Relaxed structures from a DFT study of Ni on Ta's site at the 1/2⟨111⟩ screw dislocation in Ta (Im-3m)

They can include metastable forms and reference structures, such as a clean host or a free molecule. Learned potentials proposed many of the starting structures, and made any amorphous part.

The defect in the dipole's cell (NiTa404), relaxed in PBEsol with the first 222 atoms held:
405
Lattice="20.1175 -20.9409 1.3583 20.1175 20.9409 -1.3583 0 0 8.5265" pbc="T T T"
Ta 11.43 10.471 -0.601
Ta 15.443 8.143 -0.408
Ta 23.479 8.151 -0.363
Ta 23.48 12.792 -0.355
Ta 19.458 5.823 -0.274
Ta 19.456 10.471 -0.34
Ta 19.476 1.164 -0.065
Ta 6.075 5.815 -0.018
Ta 15.485 -1.178 0.117
Ta 10.098 3.543 0.249
Ta 4.705 -1.177 0.336
Ta 10.095 8.146 0.263
Ta 11.452 -3.509 0.509
Ta 14.115 5.815 0.529
Ta 14.104 10.471 0.475
Ta 26.17 12.791 0.496
Ta 11.443 -8.153 0.598
Ta 18.118 8.146 0.607
Ta 22.138 10.472 0.596
Ta 8.746 1.156 0.714
Ta 4.737 3.485 0.741
Ta 22.137 5.828 0.661
Ta 22.138 15.115 0.682
Ta 18.129 3.491 0.756
Ta 7.401 -5.836 0.891
Ta 14.124 1.143 0.868
Ta 18.154 -1.172 1.024
Ta 22.176 -3.49 1.143
Ta 8.749 5.826 1.104
Ta 18.168 -5.827 1.238
Ta 3.366 -3.504 1.169
Ta 7.351 -1.213 1.179
Ta 22.187 -12.796 1.279
Ta 22.187 -8.145 1.292
Ta 14.141 -3.52 1.258
Ta 26.201 -10.47 1.424
Ta 14.135 -8.151 1.41
Ta 12.771 8.145 1.365
Ta 12.771 3.489 1.484
Ta 16.779 10.472 1.513
Ta 24.824 10.471 1.48
Ta 10.095 -5.832 1.634
Ta 10.096 -1.192 1.639
Ta 16.785 5.818 1.579
Ta 20.797 8.15 1.568
Ta 20.796 12.794 1.581
Ta 24.825 15.109 1.56
Ta 20.803 3.499 1.711
Ta 16.803 1.158 1.829
Ta 7.421 3.49 1.853
Ta 6.049 -3.521 2.023
Ta 20.829 -1.164 1.964
Ta 16.823 -3.507 2.117
Ta 12.84 -1.213 2.105
Ta 20.849 -10.471 2.239
Ta 20.847 -5.822 2.173
Ta 11.442 5.825 2.249
Ta 11.43 10.471 2.241
Ta 24.862 -12.799 2.291
Ta 16.826 -8.151 2.261
Ta 24.862 -8.143 2.306
Ta 12.789 -5.837 2.379
Ta 6.066 1.143 2.444
Ta 15.443 8.143 2.435
Ta 28.875 -10.47 2.5
Ta 23.479 8.151 2.48
Ta 19.456 10.471 2.502
Ta 23.48 12.792 2.488
Ta 11.444 1.152 2.59
Ta 15.453 3.483 2.594
Ta 19.458 5.823 2.568
Ta 8.746 -8.153 2.663
Ta 8.739 -3.509 2.764
Ta 19.476 1.164 2.777
Ta 6.075 5.815 2.825
Ta 19.502 -3.498 3.03
Ta 15.485 -1.178 2.959
Ta 23.519 -15.124 3.134
Ta 10.098 3.543 3.091
Ta 10.095 8.146 3.105
Ta 23.526 -10.471 3.228
Ta 19.508 -8.149 3.173
Ta 15.482 -5.833 3.197
Ta 23.52 -5.817 3.162
Ta 4.705 -1.177 3.178
Ta 14.104 10.471 3.317
Ta 26.17 12.791 3.339
Ta 27.534 -12.796 3.361
Ta 11.443 -8.153 3.44
Ta 11.452 -3.509 3.352
Ta 14.115 5.815 3.371
Ta 18.118 8.146 3.449
Ta 22.138 10.472 3.438
Ta 22.137 5.828 3.503
Ta 22.138 15.115 3.524
Ta 8.746 1.156 3.556
Ta 4.737 3.485 3.583
Ta 18.129 3.491 3.598
Ta 7.401 -5.836 3.733
Ta 14.124 1.143 3.71
Ta 18.154 -1.172 3.866
Ta 8.749 5.826 3.946
Ta 3.366 -3.504 4.011
Ta 22.176 -3.49 3.985
Ta 7.351 -1.213 4.021
Ta 22.187 -12.796 4.121
Ta 22.187 -8.145 4.134
Ta 18.168 -5.827 4.08
Ta 14.141 -3.52 4.1
Ta 12.771 8.145 4.207
Ta 26.201 -10.47 4.266
Ta 14.135 -8.151 4.252
Ta 12.771 3.489 4.326
Ta 24.824 10.471 4.322
Ta 16.785 5.818 4.422
Ta 20.797 8.15 4.41
Ta 16.779 10.472 4.355
Ta 20.796 12.794 4.423
Ta 24.825 15.109 4.402
Ta 10.095 -5.832 4.476
Ta 10.096 -1.192 4.481
Ta 20.803 3.499 4.553
Ta 16.803 1.158 4.671
Ta 7.421 3.49 4.695
Ta 20.829 -1.164 4.806
Ta 6.049 -3.521 4.865
Ta 12.84 -1.213 4.947
Ta 20.846 -5.822 5.015
Ta 16.823 -3.507 4.959
Ta 24.862 -12.799 5.134
Ta 20.849 -10.471 5.081
Ta 16.826 -8.151 5.103
Ta 24.862 -8.143 5.149
Ta 11.441 5.825 5.091
Ta 11.43 10.471 5.083
Ta 12.789 -5.837 5.221
Ta 28.875 -10.47 5.342
Ta 6.066 1.143 5.286
Ta 15.443 8.143 5.277
Ta 23.479 8.151 5.322
Ta 19.456 10.471 5.344
Ta 23.48 12.792 5.33
Ta 11.444 1.152 5.432
Ta 15.453 3.483 5.436
Ta 19.458 5.823 5.41
Ta 8.746 -8.153 5.505
Ta 8.739 -3.509 5.606
Ta 19.476 1.164 5.619
Ta 6.075 5.815 5.667
Ta 15.485 -1.178 5.801
Ta 19.502 -3.498 5.872
Ta 10.098 3.543 5.934
Ta 10.094 8.146 5.947
Ta 23.519 -15.124 5.976
Ta 19.508 -8.149 6.015
Ta 15.482 -5.833 6.039
Ta 23.52 -5.817 6.004
Ta 4.705 -1.177 6.02
Ta 23.526 -10.471 6.07
Ta 27.534 -12.796 6.204
Ta 11.452 -3.509 6.194
Ta 14.115 5.815 6.213
Ta 14.104 10.471 6.159
Ta 26.17 12.791 6.181
Ta 11.443 -8.153 6.282
Ta 22.137 5.828 6.345
Ta 18.118 8.146 6.291
Ta 22.138 10.472 6.28
Ta 8.746 1.156 6.398
Ta 4.736 3.485 6.425
Ta 18.129 3.491 6.441
Ta 22.138 15.115 6.365
Ta 7.401 -5.836 6.575
Ta 14.124 1.143 6.553
Ta 18.154 -1.172 6.708
Ta 22.176 -3.49 6.827
Ta 8.749 5.826 6.788
Ta 18.168 -5.827 6.922
Ta 3.366 -3.504 6.854
Ta 14.141 -3.52 6.942
Ta 7.351 -1.213 6.863
Ta 22.187 -12.796 6.963
Ta 22.187 -8.145 6.976
Ta 12.771 8.145 7.049
Ta 26.201 -10.47 7.108
Ta 14.135 -8.151 7.094
Ta 12.771 3.489 7.168
Ta 16.779 10.472 7.197
Ta 24.824 10.471 7.163
Ta 24.825 15.109 7.244
Ta 10.095 -5.832 7.318
Ta 10.096 -1.192 7.323
Ta 16.785 5.818 7.263
Ta 20.797 8.15 7.252
Ta 20.796 12.794 7.264
Ta 20.803 3.499 7.395
Ta 16.803 1.158 7.513
Ta 7.421 3.49 7.536
Ta 20.829 -1.164 7.649
Ta 6.049 -3.521 7.707
Ta 16.823 -3.507 7.802
Ta 12.839 -1.213 7.789
Ta 20.849 -10.471 7.924
Ta 16.826 -8.151 7.946
Ta 20.847 -5.822 7.858
Ta 11.442 5.825 7.933
Ta 24.862 -12.799 7.976
Ta 24.862 -8.143 7.991
Ta 12.789 -5.837 8.063
Ta 6.066 1.143 8.128
Ta 28.875 -10.47 8.185
Ta 8.746 -8.153 8.347
Ta 11.444 1.152 8.274
Ta 15.453 3.483 8.277
Ta 8.739 -3.509 8.448
Ta 19.502 -3.498 8.715
Ta 23.519 -15.124 8.819
Ta 23.52 -5.817 8.846
Ta 23.526 -10.471 8.913
Ta 19.508 -8.149 8.858
Ta 15.482 -5.833 8.882
Ta 27.534 -12.796 9.046
Ta 20.8 17.445 -1.099
Ta 27.518 10.468 -0.53
Ta 15.441 12.806 -0.396
Ta 19.456 15.124 -0.251
Ta 23.489 3.506 -0.214
Ta 34.254 3.499 -0.103
Ta 19.474 19.778 -0.015
Ta 30.327 1.224 0.349
Ta 30.228 5.804 0.282
Ta 27.554 -3.473 0.415
Ta 36.9 -1.14 0.394
Ta 27.536 -8.139 0.533
Ta 26.175 8.147 0.492
Ta 26.181 3.514 0.65
Ta 18.117 12.8 0.619
Ni 33.107 1.3 0.716
Ta 31.559 -5.808 0.786
Ta 18.114 17.46 0.79
Ta 22.156 1.171 0.876
Ta 26.205 -1.134 1.03
Ta 32.911 5.808 1.022
Ta 35.554 -3.454 1.142
Ta 31.647 -1.067 1.102
Ta 18.162 -15.117 1.219
Ta 18.166 -10.473 1.305
Ta 28.87 8.147 1.304
Ta 14.133 -12.793 1.407
Ta 26.199 -5.807 1.368
Ta 28.877 3.501 1.418
Ta 12.771 12.802 1.373
Ta 3.384 1.16 1.487
Ta 35.58 1.185 1.539
Ta 24.827 5.832 1.547
Ta 10.096 -10.475 1.631
Ta 30.214 -8.138 1.632
Ta 30.238 -3.495 1.632
Ta 16.784 15.129 1.602
Ta 20.798 17.446 1.743
Ta 24.825 1.178 1.787
Ta 20.826 -19.779 1.9
Ta 34.231 -5.8 1.907
Ta 31.597 3.447 1.997
Ta 16.809 -17.444 2.087
Ta 20.841 -15.122 2.147
Ta 24.862 -3.48 2.146
Ta 28.908 -1.129 2.138
Ta 31.559 8.142 2.085
Ta 16.821 -12.794 2.26
Ta 2.033 -1.171 2.277
Ta 34.234 -1.112 2.275
Ta 27.518 10.469 2.312
Ta 12.789 -10.475 2.433
Ta 27.525 5.833 2.369
Ta 15.442 12.802 2.445
Ta 28.876 -5.808 2.482
Ta 38.262 1.172 2.452
Ta 23.483 3.509 2.627
Ta 19.457 15.122 2.592
Ta 27.444 1.21 2.652
Ta 34.272 3.526 2.739
Ta 19.469 19.777 2.825
Ta 32.893 -3.465 2.854
Ta 23.506 -1.16 2.915
Ta 19.496 -17.445 2.991
Ta 30.216 5.817 3.12
Ta 15.473 -15.117 3.179
Ta 19.506 -12.797 3.163
Ta 27.547 -3.48 3.249
Ta 36.893 -1.139 3.229
Ta 30.119 1.197 3.223
Ta 15.478 -10.474 3.264
Ta 26.172 8.15 3.333
Ta 27.537 -8.139 3.373
Ta 32.901 1.212 3.465
Ta 26.163 3.525 3.495
Ta 18.117 12.798 3.462
Ta 31.558 -5.821 3.623
Ta 18.119 17.458 3.634
Ta 22.153 1.172 3.719
Ta 22.172 -17.451 3.942
Ta 31.537 -1.161 3.933
Ta 26.18 -1.146 3.876
Ta 32.897 5.809 3.862
Ta 35.565 -3.479 3.992
Ta 18.159 -15.121 4.061
Ta 18.165 -10.475 4.147
Ta 28.867 8.149 4.147
Ta 26.193 -5.814 4.208
Ta 12.771 12.797 4.216
Ta 14.13 -12.801 4.253
Ta 3.383 1.16 4.328
Ta 28.844 3.526 4.268
Ta 35.557 1.178 4.379
Ta 24.823 5.834 4.39
Ta 16.784 15.131 4.444
Ta 10.093 -10.472 4.472
Ta 30.212 -8.146 4.472
Ta 30.211 -3.538 4.475
Ta 24.82 1.18 4.635
Ta 20.797 17.445 4.585
Ta 20.821 -19.78 4.746
Ta 34.23 -5.812 4.748
Ta 16.811 -17.45 4.931
Ta 31.56 3.47 4.857
Ta 31.56 8.14 4.924
Ta 20.841 -15.122 4.988
Ta 24.853 -3.483 4.989
Ta 28.852 -1.157 4.992
Ta 16.821 -12.796 5.102
Ta 2.033 -1.173 5.12
Ta 34.204 -1.129 5.101
Ta 27.517 5.836 5.215
Ta 27.518 10.47 5.154
Ta 12.787 -10.478 5.276
Ta 28.865 -5.824 5.323
Ta 38.265 1.166 5.293
Ta 15.443 12.802 5.289
Ta 19.458 15.121 5.434
Ta 27.47 1.214 5.494
Ta 23.48 3.509 5.472
Ta 34.235 3.483 5.583
Ta 32.895 -3.504 5.696
Ta 19.466 19.78 5.666
Ta 19.494 -17.446 5.836
Ta 23.503 -1.157 5.759
Ta 15.473 -15.112 6.03
Ta 19.507 -12.795 6.005
Ta 30.188 1.176 6.045
Ta 30.211 5.826 5.958
Ta 15.479 -10.473 6.106
Ta 27.53 -3.487 6.095
Ta 36.893 -1.152 6.08
Ta 27.535 -8.142 6.216
Ta 26.172 8.15 6.177
Ta 26.168 3.52 6.339
Ta 18.117 12.799 6.303
Ta 31.559 -5.828 6.466
Ta 32.923 1.168 6.491
Ta 18.12 17.458 6.473
Ta 22.157 1.172 6.562
Ta 26.194 -1.136 6.722
Ta 32.906 5.802 6.714
Ta 22.173 -17.451 6.784
Ta 35.559 -3.471 6.83
Ta 31.519 -1.234 6.754
Ta 18.16 -15.119 6.902
Ta 18.165 -10.474 6.99
Ta 28.865 8.15 6.99
Ta 14.13 -12.797 7.093
Ta 26.192 -5.81 7.051
Ta 28.877 3.504 7.109
Ta 12.771 12.801 7.06
Ta 3.382 1.159 7.171
Ta 35.609 1.19 7.224
Ta 24.827 5.831 7.233
Ta 10.095 -10.473 7.315
Ta 30.213 -8.145 7.317
Ta 30.194 -3.56 7.316
Ta 16.784 15.135 7.287
Ta 24.84 1.181 7.475
Ta 20.823 -19.778 7.585
Ta 34.231 -5.806 7.594
Ta 31.589 3.486 7.683
Ta 16.804 -17.44 7.769
Ta 20.841 -15.122 7.832
Ta 24.86 -3.477 7.832
Ta 28.903 -1.123 7.847
Ta 31.559 8.135 7.768
Ta 16.818 -12.798 7.941
Ta 2.032 -1.172 7.962
Ta 34.203 -1.084 7.96
Ta 12.788 -10.479 8.118
Ta 38.259 1.169 8.144
Ta 27.529 5.83 8.056
Ta 28.866 -5.821 8.171
Ta 27.521 1.215 8.336
Ta 32.889 -3.464 8.545
Ta 23.512 -1.155 8.597
Ta 19.492 -17.445 8.676
Ta 19.506 -12.795 8.847
Ta 15.474 -15.117 8.871
Ta 15.48 -10.473 8.949
Ta 22.171 -17.451 9.627

The defect in the dipole's cell (NiTa404), relaxed in PBEsol with the first 222 atoms held:
405
Lattice="20.1175 -20.9409 1.3583 20.1175 20.9409 -1.3583 0 0 8.5265" pbc="T T T"
Ta 20.804 17.443 -1.094
Ta 11.43 10.471 -0.601
Ta 15.443 8.143 -0.408
Ta 23.48 12.792 -0.355
Ta 19.458 5.823 -0.274
Ta 19.456 10.471 -0.34
Ta 19.46 15.12 -0.248
Ta 6.075 5.815 -0.018
Ta 15.485 -1.178 0.117
Ta 10.098 3.543 0.249
Ta 4.705 -1.177 0.336
Ta 10.095 8.146 0.263
Ta 11.452 -3.509 0.509
Ta 14.115 5.815 0.529
Ta 14.104 10.471 0.475
Ta 26.17 12.791 0.496
Ta 11.443 -8.153 0.598
Ta 18.118 8.146 0.607
Ta 22.138 10.472 0.596
Ta 18.118 12.797 0.62
Ta 8.746 1.156 0.714
Ta 4.737 3.485 0.741
Ta 22.138 15.115 0.682
Ta 18.129 3.491 0.756
Ta 7.401 -5.836 0.891
Ta 14.124 1.143 0.868
Ta 18.154 -1.172 1.024
Ta 8.749 5.826 1.104
Ta 18.168 -5.827 1.238
Ta 3.366 -3.504 1.169
Ta 7.351 -1.213 1.179
Ta 22.187 -12.796 1.279
Ta 18.167 -10.471 1.303
Ta 22.187 -8.145 1.292
Ta 14.141 -3.52 1.258
Ta 26.201 -10.47 1.424
Ta 14.135 -8.151 1.41
Ta 12.771 8.145 1.365
Ta 3.385 1.16 1.489
Ta 12.771 3.489 1.484
Ta 16.779 10.472 1.513
Ta 10.095 -5.832 1.634
Ta 10.096 -1.192 1.639
Ta 16.785 5.818 1.579
Ta 20.797 8.15 1.568
Ta 20.796 12.794 1.581
Ta 24.825 15.109 1.56
Ta 20.804 17.443 1.748
Ta 16.803 1.158 1.829
Ta 7.421 3.49 1.853
Ta 6.049 -3.521 2.023
Ta 20.845 -15.119 2.147
Ta 16.823 -3.507 2.117
Ta 12.84 -1.213 2.105
Ta 20.849 -10.471 2.239
Ta 20.847 -5.822 2.173
Ta 11.442 5.825 2.249
Ta 11.43 10.471 2.241
Ta 24.862 -12.799 2.291
Ta 16.826 -8.151 2.261
Ta 2.035 -1.172 2.281
Ta 12.789 -5.837 2.379
Ta 6.066 1.143 2.444
Ta 15.443 8.143 2.435
Ta 28.875 -10.47 2.5
Ta 19.456 10.471 2.502
Ta 23.48 12.792 2.488
Ta 11.444 1.152 2.59
Ta 15.453 3.483 2.594
Ta 19.458 5.823 2.568
Ta 19.46 15.12 2.594
Ta 8.746 -8.153 2.663
Ta 8.739 -3.509 2.764
Ta 6.075 5.815 2.825
Ta 19.502 -3.498 3.03
Ta 15.485 -1.178 2.959
Ta 23.519 -15.124 3.134
Ta 10.098 3.543 3.091
Ta 10.095 8.146 3.105
Ta 19.509 -12.793 3.16
Ta 23.526 -10.471 3.228
Ta 19.508 -8.149 3.173
Ta 15.482 -5.833 3.197
Ta 4.705 -1.177 3.178
Ta 14.104 10.471 3.317
Ta 26.17 12.791 3.339
Ta 27.534 -12.796 3.361
Ta 11.443 -8.153 3.44
Ta 11.452 -3.509 3.352
Ta 14.115 5.815 3.371
Ta 18.118 8.146 3.449
Ta 22.138 10.472 3.438
Ta 18.118 12.796 3.462
Ta 22.138 15.115 3.524
Ta 8.746 1.156 3.556
Ta 4.737 3.485 3.583
Ta 18.129 3.491 3.598
Ta 7.401 -5.836 3.733
Ta 14.124 1.143 3.71
Ta 22.175 -17.45 3.944
Ta 18.154 -1.172 3.866
Ta 8.749 5.826 3.946
Ta 3.366 -3.504 4.011
Ta 7.351 -1.213 4.021
Ta 22.187 -12.796 4.121
Ta 18.167 -10.471 4.145
Ta 22.187 -8.145 4.134
Ta 18.168 -5.827 4.08
Ta 14.141 -3.52 4.1
Ta 12.771 8.145 4.207
Ta 26.201 -10.47 4.266
Ta 14.135 -8.151 4.252
Ta 3.385 1.16 4.331
Ta 12.771 3.489 4.326
Ta 16.785 5.818 4.422
Ta 20.797 8.15 4.41
Ta 16.779 10.472 4.355
Ta 20.796 12.794 4.423
Ta 24.825 15.109 4.402
Ta 10.095 -5.832 4.476
Ta 10.096 -1.192 4.481
Ta 20.804 17.443 4.59
Ta 16.803 1.158 4.671
Ta 7.421 3.49 4.695
Ta 6.049 -3.521 4.865
Ta 12.84 -1.213 4.947
Ta 20.845 -15.119 4.989
Ta 20.846 -5.822 5.015
Ta 16.823 -3.507 4.959
Ta 24.862 -12.799 5.134
Ta 20.849 -10.471 5.081
Ta 16.826 -8.151 5.103
Ta 2.035 -1.172 5.123
Ta 11.441 5.825 5.091
Ta 11.43 10.471 5.083
Ta 12.789 -5.837 5.221
Ta 28.875 -10.47 5.342
Ta 6.066 1.143 5.286
Ta 15.443 8.143 5.277
Ta 19.456 10.471 5.344
Ta 23.48 12.792 5.33
Ta 11.444 1.152 5.432
Ta 15.453 3.483 5.436
Ta 19.458 5.823 5.41
Ta 19.46 15.12 5.436
Ta 8.746 -8.153 5.505
Ta 8.739 -3.509 5.606
Ta 6.075 5.815 5.667
Ta 15.485 -1.178 5.801
Ta 19.502 -3.498 5.872
Ta 10.098 3.543 5.934
Ta 10.094 8.146 5.947
Ta 23.519 -15.124 5.976
Ta 19.509 -12.793 6.002
Ta 19.508 -8.149 6.015
Ta 15.482 -5.833 6.039
Ta 4.705 -1.177 6.02
Ta 23.526 -10.471 6.07
Ta 27.534 -12.796 6.204
Ta 11.452 -3.509 6.194
Ta 14.115 5.815 6.213
Ta 14.104 10.471 6.159
Ta 26.17 12.791 6.181
Ta 11.443 -8.153 6.282
Ta 18.118 8.146 6.291
Ta 22.138 10.472 6.28
Ta 18.118 12.796 6.304
Ta 8.746 1.156 6.398
Ta 4.736 3.485 6.425
Ta 18.129 3.491 6.441
Ta 22.138 15.115 6.365
Ta 7.401 -5.836 6.575
Ta 14.124 1.143 6.553
Ta 18.154 -1.172 6.708
Ta 22.175 -17.45 6.786
Ta 8.749 5.826 6.788
Ta 18.168 -5.827 6.922
Ta 3.366 -3.504 6.854
Ta 14.141 -3.52 6.942
Ta 7.351 -1.213 6.863
Ta 22.187 -12.796 6.963
Ta 18.167 -10.471 6.987
Ta 22.187 -8.145 6.976
Ta 12.771 8.145 7.049
Ta 26.201 -10.47 7.108
Ta 14.135 -8.151 7.094
Ta 3.385 1.16 7.173
Ta 12.771 3.489 7.168
Ta 16.779 10.472 7.197
Ta 24.825 15.109 7.244
Ta 10.095 -5.832 7.318
Ta 10.096 -1.192 7.323
Ta 16.785 5.818 7.263
Ta 20.797 8.15 7.252
Ta 20.796 12.794 7.264
Ta 16.803 1.158 7.513
Ta 7.421 3.49 7.536
Ta 6.049 -3.521 7.707
Ta 20.845 -15.119 7.831
Ta 16.823 -3.507 7.802
Ta 12.839 -1.213 7.789
Ta 20.849 -10.471 7.924
Ta 16.826 -8.151 7.946
Ta 20.847 -5.822 7.858
Ta 11.442 5.825 7.933
Ta 24.862 -12.799 7.976
Ta 2.035 -1.172 7.965
Ta 12.789 -5.837 8.063
Ta 6.066 1.143 8.128
Ta 28.875 -10.47 8.185
Ta 8.746 -8.153 8.347
Ta 11.444 1.152 8.274
Ta 15.453 3.483 8.277
Ta 8.739 -3.509 8.448
Ta 19.502 -3.498 8.715
Ta 23.519 -15.124 8.819
Ta 19.508 -12.793 8.845
Ta 23.526 -10.471 8.913
Ta 19.508 -8.149 8.858
Ta 15.482 -5.833 8.882
Ta 27.534 -12.796 9.046
Ta 22.175 -17.45 9.629
Ta 27.52 10.466 -0.531
Ta 23.485 8.147 -0.36
Ta 15.441 12.803 -0.394
Ta 23.49 3.504 -0.204
Ta 19.478 1.164 -0.061
Ta 34.238 3.498 -0.144
Ta 19.475 19.778 -0.015
Ta 23.512 -1.157 0.084
Ni 30.201 1.28 0.271
Ta 30.21 5.797 0.266
Ta 27.554 -3.461 0.414
Ta 36.911 -1.157 0.394
Ta 27.538 -8.137 0.535
Ta 26.178 8.145 0.491
Ta 32.864 1.216 0.647
Ta 26.183 3.497 0.659
Ta 22.142 5.826 0.666
Ta 31.553 -5.81 0.793
Ta 18.123 17.456 0.79
Ta 22.156 1.17 0.888
Ta 26.205 -1.126 1.049
Ta 32.892 5.815 0.997
Ta 22.181 -3.489 1.149
Ta 31.518 -1.093 1.149
Ta 18.163 -15.116 1.211
Ta 35.553 -3.474 1.15
Ta 28.864 8.141 1.303
Ta 14.128 -12.797 1.401
Ta 26.198 -5.806 1.369
Ta 28.877 3.462 1.381
Ta 12.77 12.8 1.379
Ta 35.581 1.181 1.531
Ta 24.827 10.469 1.48
Ta 10.094 -10.476 1.628
Ta 30.212 -8.137 1.637
Ta 24.829 5.829 1.551
Ta 16.784 15.127 1.605
Ta 30.228 -3.502 1.653
Ta 20.805 3.499 1.716
Ta 24.816 1.176 1.8
Ta 20.828 -19.777 1.904
Ta 34.227 -5.808 1.914
Ta 20.832 -1.165 1.97
Ta 31.559 3.494 1.987
Ta 16.814 -17.439 2.073
Ta 31.556 8.137 2.079
Ta 24.863 -3.477 2.154
Ta 28.85 -1.138 2.177
Ta 16.82 -12.796 2.25
Ta 24.865 -8.14 2.307
Ta 34.212 -1.127 2.254
Ta 27.517 10.469 2.311
Ta 12.786 -10.476 2.43
Ta 38.263 1.172 2.446
Ta 27.519 5.816 2.365
Ta 15.442 12.801 2.448
Ta 28.868 -5.811 2.491
Ta 23.483 8.15 2.482
Ta 23.482 3.508 2.638
Ta 27.415 1.203 2.708
Ta 34.248 3.514 2.694
Ta 19.479 1.163 2.781
Ta 19.477 19.775 2.826
Ta 32.888 -3.479 2.885
Ta 23.506 -1.158 2.93
Ta 19.498 -17.444 2.987
Ta 30.194 1.196 3.028
Ta 30.202 5.808 3.105
Ta 15.472 -15.115 3.169
Ta 23.523 -5.816 3.163
Ta 36.911 -1.154 3.23
Ta 15.478 -10.474 3.261
Ta 27.538 -3.481 3.267
Ta 26.176 8.146 3.334
Ta 27.538 -8.14 3.377
Ta 32.941 1.211 3.492
Ta 26.161 3.525 3.508
Ta 22.14 5.827 3.508
Ta 31.555 -5.813 3.635
Ta 18.127 17.452 3.633
Ta 22.15 1.173 3.734
Ta 32.899 5.83 3.85
Ta 26.185 -1.144 3.904
Ta 22.18 -3.489 3.991
Ta 35.566 -3.48 3.99
Ta 31.54 -1.129 3.991
Ta 18.162 -15.115 4.052
Ta 28.867 8.144 4.142
Ta 14.132 -12.794 4.242
Ta 26.196 -5.809 4.212
Ta 28.861 3.486 4.229
Ta 12.768 12.801 4.221
Ta 24.827 10.469 4.322
Ta 35.605 1.178 4.373
Ta 24.825 5.831 4.396
Ta 16.784 15.126 4.448
Ta 10.093 -10.477 4.47
Ta 30.211 -8.14 4.478
Ta 30.209 -3.524 4.492
Ta 20.802 3.5 4.56
Ta 20.827 -19.778 4.745
Ta 24.818 1.179 4.654
Ta 34.227 -5.81 4.758
Ta 20.829 -1.166 4.813
Ta 31.562 3.483 4.823
Ta 16.824 -17.435 4.915
Ta 31.557 8.144 4.922
Ta 24.857 -3.478 4.998
Ta 28.884 -1.124 5.022
Ta 16.823 -12.791 5.092
Ta 24.863 -8.141 5.149
Ta 34.239 -1.146 5.104
Ta 27.522 5.831 5.205
Ta 27.519 10.468 5.154
Ta 12.788 -10.473 5.272
Ta 28.867 -5.813 5.336
Ta 38.274 1.172 5.284
Ta 23.482 8.152 5.325
Ta 15.441 12.802 5.29
Ta 27.486 1.211 5.544
Ta 23.481 3.508 5.48
Ta 34.263 3.526 5.534
Ta 19.479 1.163 5.624
Ta 32.884 -3.484 5.718
Ta 19.473 19.776 5.669
Ta 19.503 -17.441 5.829
Ta 23.512 -1.153 5.775
Ta 15.479 -15.11 6.012
Ta 23.523 -5.815 6.007
Ta 30.225 1.193 6.036
Ta 30.22 5.808 5.953
Ta 15.479 -10.473 6.104
Ta 27.534 -3.478 6.101
Ta 36.918 -1.16 6.074
Ta 27.536 -8.141 6.22
Ta 26.175 8.147 6.176
Ta 33.008 1.202 6.327
Ta 26.174 3.511 6.348
Ta 22.142 5.827 6.351
Ta 31.553 -5.812 6.479
Ta 18.125 17.451 6.475
Ta 22.16 1.172 6.571
Ta 32.903 5.815 6.689
Ta 22.184 -3.485 6.834
Ta 35.56 -3.479 6.835
Ta 26.21 -1.127 6.755
Ta 31.572 -1.149 6.835
Ta 18.165 -15.114 6.896
Ta 28.866 8.137 6.985
Ta 14.13 -12.796 7.084
Ta 26.196 -5.808 7.057
Ta 28.86 3.494 7.066
Ta 12.768 12.804 7.063
Ta 35.607 1.174 7.227
Ta 24.832 5.826 7.238
Ta 24.827 10.468 7.164
Ta 10.095 -10.477 7.314
Ta 30.211 -8.138 7.32
Ta 30.189 -3.504 7.331
Ta 16.782 15.129 7.288
Ta 20.806 3.498 7.401
Ta 24.84 1.181 7.495
Ta 20.827 -19.778 7.588
Ta 34.225 -5.807 7.601
Ta 20.831 -1.163 7.653
Ta 31.54 3.458 7.673
Ta 16.822 -17.435 7.757
Ta 24.869 -3.474 7.838
Ta 31.559 8.141 7.76
Ta 16.822 -12.792 7.935
Ta 28.902 -1.091 7.864
Ta 24.865 -8.139 7.992
Ta 34.216 -1.128 7.959
Ta 12.789 -10.473 8.114
Ta 38.266 1.17 8.13
Ta 27.528 5.815 8.058
Ta 28.869 -5.809 8.178
Ta 27.553 1.214 8.389
Ta 32.867 -3.463 8.574
Ta 19.499 -17.442 8.672
Ta 23.525 -5.813 8.849
Ta 15.475 -15.113 8.857
Ta 15.48 -10.473 8.946
